Calculated properties

Crystal	Symmetry	Case	Method	Remark	Result
cubic yttrium oxide	-	Fe_{Y}, charge +1, spin 2, on the Y site with 6 O at a mean 2.28 Å, about Ci symmetry, nucleus: Y with 6 O at 2.25 to 2.43 Å, 3.48 Å from the atom with the most spin, mean of 2 alike	PBEsol on HSE06 geometries	-	atomic spin population (Voronoi partitioning) 0.005 electrons
rutile tin dioxide	-	C_{O}, charge +3, spin 1/2, about C1 symmetry, nucleus: Sn with 4 O at 1.96 to 2.12 Å and 1 C at 2.18 Å, 2.18 Å from the atom with the most spin	DD-PBE0 on HSE06 geometries	this charge is never the stable one; a lower, rearranged state exists	atomic spin population (Voronoi partitioning) 0.068 electrons
HZO	Pc, monoclinic	Mg_{Hf}–V_{O}, polar orthorhombic phase, Hf and Zr in alternate (001) planes, charge +1, spin 1/2, on the O site with 2 Hf and 1 Zr at a mean 2.11 Å, about C1 symmetry, nucleus: Hf with 7 O at 2.03 to 2.28 Å, 3.16 Å from the atom with the most spin	HSE06 hybrid DFT	this charge is never the stable one	atomic spin population (Voronoi partitioning) -0.004 electrons; d-projected spin magnetization within the atom's PAW sphere -0.003 electrons
alpha-quartz silica	P3_221, trigonal	Ge_{Si}–Cu_{i}, charge +2, spin 1/2, about C1 symmetry, nucleus: O with 2 Si at 1.65 to 1.67 Å and 1 Cu at 2.24 Å, 2.24 Å from the atom with the most spin	r²SCAN on HSE06 geometries	-	atomic spin population (Voronoi partitioning) 0.044 electrons
4H-SiC	P63mc	interstitial Mo, 4H polytype, charge +2, spin 1, about Cs symmetry, nucleus: C with 4 Si at 1.85 to 2.04 Å and 1 Mo at 2.17 Å, 2.17 Å from the atom with the most spin, mean of 2 alike	r²SCAN on HSE06 geometries	the ground state is unsure	atomic spin population (Voronoi partitioning) 0.109 electrons
gallium phosphide	-	Te_{P}–V_{P}, charge +1, spin 1/2, about C1 symmetry, nucleus: Ga with 2 P at 2.41 to 2.43 Å, 1 Ga at 2.70 Å and 1 Te at 2.89 Å, 3.46 Å from the atom with the most spin	r²SCAN on HSE06 geometries	this charge is never the stable one	atomic spin population (Voronoi partitioning) 0.056 electrons
diamond cubic Si	Fd-3m	Au on Si's site next to interstitial Li, charge -1, spin 1/2, about C1 symmetry, nucleus: Si with 4 Si at 2.36 to 2.37 Å, 5.85 Å from the atom with the most spin	HSE06 hybrid DFT	-	atomic spin population (Voronoi partitioning) 0.036 electrons; l = 0 projected spin population in the atom's PAW sphere 0.003 electrons; net p-electron spin within the atom's projector augmented-wave sphere 0.010 electrons; d-projected spin magnetization within the atom's PAW sphere 0.002 electrons
ferroelectric orthorhombic hafnium oxide	-	Si_{Hf}–V_{O}, charge +1, spin 1/2, on the O site with 4 Hf at a mean 2.18 Å, about C1 symmetry, nucleus: Hf with 7 O at 2.06 to 2.24 Å, 3.77 Å from the atom with the most spin	r²SCAN on HSE06 geometries	the electron may be partly the host's own	atomic spin population (Voronoi partitioning) 0.005 electrons
zinc-blende GaAs	F-43m	S on As's site next to a vacancy of Ga, charge -1, spin 1/2, about Cs symmetry, nucleus: As with 4 Ga at 2.45 to 2.47 Å, 4.17 Å from the atom with the most spin, mean of 2 alike	PBEsol on HSE06 geometries	-	atomic spin population (Voronoi partitioning) 0.021 electrons
wurtzite AlN	P63mc	Hf on Al's site next to a vacancy of N, charge +1, spin 1/2, about Cs symmetry, nucleus: Hf with 4 N at 2.04 to 2.88 Å, part of the defect and with the most spin	DD-PBE0 on HSE06 geometries	-	atomic spin population (Voronoi partitioning) 0.354 electrons
monoclinic zirconia	-	Os_{Zr}, charge +2, spin 1, about C1 symmetry, nucleus: Zr with 7 O at 2.04 to 2.27 Å, 3.46 Å from the atom with the most spin	r²SCAN on HSE06 geometries	-	atomic spin population (Voronoi partitioning) 0.005 electrons
theta-alumina	-	F_{O}–F_{O}, charge -1, spin 1/2, on the O site with 3 Al at a mean 1.83 Å and the O site with 3 Al at a mean 1.79 Å, about C1 symmetry, nucleus: F with 3 Al at 1.96 to 2.02 Å and 1 F at 2.14 Å, part of the defect, 1.98 Å from the atom with the most spin	HSE06 hybrid DFT	-	atomic spin population (Voronoi partitioning) 0.027 electrons; l = 0 projected spin population in the atom's PAW sphere 0.002 electrons; net p-electron spin within the atom's projector augmented-wave sphere 0.008 electrons